DFT results

With r²SCAN, we obtain for CuPdRhSc (space group Pmmm) a modulus of elasticity in shear of 65.3 GPa, a Young's modulus E of 173 GPa, a Poisson ratio of 0.32, a ρ of 9.02 g/cm^3, a bulk modulus (K) of 162 GPa and a universal elastic anisotropy index of 0.83. With r²SCAN, we obtain for Ni6Ca2As5 (space group I4/mmm) a modulus of elasticity in shear of 44.9 GPa, a Young's modulus E of 118 GPa, a Poisson ratio of 0.31, a ρ of 6.62 g/cm^3, a bulk modulus (K) of 104 GPa and a universal elastic anisotropy index of 0.57. Calculations on BaPd4Sn4 (space group I4/m) with r²SCAN yield a modulus of elasticity in shear of 24.4 GPa, a Young's modulus E of 66.8 GPa, a Poisson ratio of 0.37, a ρ of 7.94 g/cm^3, a bulk modulus (K) of 84.1 GPa and a universal elastic anisotropy index of 2.8. Calculations on FeC4O4·2H2O (space group R-3) with r²SCAN+U+rVV10 yield a modulus of elasticity in shear of 11.2 GPa, a Young's modulus E of 30.6 GPa, a Poisson ratio of 0.37, a ρ of 1.86 g/cm^3, a bulk modulus (K) of 36.8 GPa and a universal elastic anisotropy index of 3.4. Calculations on Y3IrPt2Zn3 (space group P-62m) with r²SCAN yield a modulus of elasticity in shear of 35.6 GPa, a Young's modulus E of 96.5 GPa, a Poisson ratio of 0.36, a ρ of 9.96 g/cm^3, a bulk modulus (K) of 113 GPa and a universal elastic anisotropy index of 0.22. Calculations on BiAlSr (space group Pnma) with r²SCAN+rVV10 yield a modulus of elasticity in shear of 18.7 GPa, a Young's modulus E of 48.0 GPa, a Poisson ratio of 0.28, a ρ of 5.64 g/cm^3, a bulk modulus (K) of 36.6 GPa and a universal elastic anisotropy index of 0.62. Calculations on Cr4Cu3CaO12 (space group Im-3) with r²SCAN+U yield a modulus of elasticity in shear of 117 GPa, a Young's modulus E of 299 GPa, a Poisson ratio of 0.28, a ρ of 5.52 g/cm^3, a bulk modulus (K) of 224 GPa and a universal elastic anisotropy index of 0.02. Calculations on Pd2W (space group Immm) with r²SCAN yield a modulus of elasticity in shear of 115 GPa, a Young's modulus E of 301 GPa, a Poisson ratio of 0.31, a ρ of 14.8 g/cm^3, a bulk modulus (K) of 262 GPa and a universal elastic anisotropy index of 0.78. Calculations on VTi5C6 (space group C2/m) with r²SCAN yield a modulus of elasticity in shear of 203 GPa, a Young's modulus E of 488 GPa, a Poisson ratio of 0.20, a ρ of 5.07 g/cm^3, a bulk modulus (K) of 273 GPa and a universal elastic anisotropy index of 0.00. With r²SCAN, we obtain for SrCaZn4 (space group Imm2) a modulus of elasticity in shear of 22.2 GPa, a Young's modulus E of 57.0 GPa, a Poisson ratio of 0.29, a ρ of 4.89 g/cm^3, a bulk modulus (K) of 43.9 GPa and a universal elastic anisotropy index of 0.67. Calculations on Ti3Te (space group I-4) with r²SCAN yield a modulus of elasticity in shear of 42.0 GPa, a Young's modulus E of 112 GPa, a Poisson ratio of 0.34, a ρ of 6.13 g/cm^3, a bulk modulus (K) of 117 GPa and a universal elastic anisotropy index of 1.1. Calculations on SmPdSi (space group Pnma) with r²SCAN yield a modulus of elasticity in shear of 51.9 GPa, a Young's modulus E of 134 GPa, a Poisson ratio of 0.29, a ρ of 8.04 g/cm^3, a bulk modulus (K) of 107 GPa and a universal elastic anisotropy index of 0.27.